Simulation summary

## orthorhombic rubidium metatitanate (Rb₂TiO₃) [Cmce, No. 64]
r2SCAN results
static dielectric constant for point-charge screening: 7.7

## RbCu2TaSe4 [Ama2]
r2SCAN results
static dielectric constant for point-charge screening: 8.2

## Au2SnTeS2 [Imm2]
r2SCAN+rVV10 results
static dielectric constant for point-charge screening: 16.2

## monoclinic SrCa₅O₆ [C2/m, No. 12]
r2SCAN results
static dielectric constant for point-charge screening: 15.3

## monoclinic MgGa₂Te₂Se₂ [C2, No. 5]
r2SCAN+rVV10 results
static dielectric constant for point-charge screening: 9.6

## rhombohedral Y₆WO₁₂ [R3̄, No. 148]
r2SCAN results
static dielectric constant for point-charge screening: 22.1

## tetragonal Mg₂PbSnP₄ [I4̄, No. 82]
r2SCAN results
static dielectric constant for point-charge screening: 12.5

## Ge3As2P [C2/m]
r2SCAN results
static dielectric constant for point-charge screening: 10.9

## K2CuTaSe4 [Fddd]
r2SCAN results
static dielectric constant for point-charge screening: 8.2

## tetragonal HgBeTe₂ [I4̄2d, No. 122]
r2SCAN+rVV10 results
static dielectric constant for point-charge screening: 14.7